DFT results

According to rev-vdW-DF2, CH₂ on Al/Ni-terminated NiAl(110) with 5.3 preadsorbed CH₃ per nm² (0.94 nm² cell) has a net Bader charge on the adsorbate of -1.16 e, a work function change on adsorption of 0.03 eV and a highest harmonic wavenumber of the adsorbate of 2974 cm-1.